{"compound": "BaGe2", "space_group": "Pnma", "method": "r²SCAN+rVV10", "lowest optical vibration at Γ [cm⁻¹]": 45, "highest vibration at Γ, with the longitudinal shift [cm⁻¹]": 290, "mean frequency of the polar vibrations [cm⁻¹]": 95}
{"compound": "BaLiP", "space_group": "#187", "method": "r²SCAN+rVV10", "lowest optical vibration at Γ [cm⁻¹]": 119, "highest vibration at Γ, with the longitudinal shift [cm⁻¹]": 420, "mean frequency of the polar vibrations [cm⁻¹]": 130}
{"compound": "AuK₅P₂", "space_group": "#194", "method": "r²SCAN+rVV10", "lowest optical vibration at Γ [cm⁻¹]": -8, "highest vibration at Γ, with the longitudinal shift [cm⁻¹]": 326}
{"compound": "AgK₂Sb", "space_group": "#63", "method": "r²SCAN+rVV10", "lowest optical vibration at Γ [cm⁻¹]": 57, "highest vibration at Γ, with the longitudinal shift [cm⁻¹]": 202}